First-principles data

Measurements on CaGeO3 (P-1) find a bulk modulus of 82 GPa (wollastonite). CaGeO3 wollastonite (space group #2) was studied in r2SCAN, where its bulk elastic modulus equals 88 GPa.
Within r2SCAN, BaPt2InGa (space group P4/nmm) is found to have an imaginary part of the interband dielectric function at 0.5 eV of 58, an imaginary part of the interband dielectric function at 0.75 eV of 45, an imaginary part of the interband dielectric function at 1 eV of 29, an imaginary part of the interband dielectric function at 1.25 eV of 23, an imaginary part of the interband dielectric function at 1.5 eV of 21 and an imaginary part of the interband dielectric function at 2 eV of 14.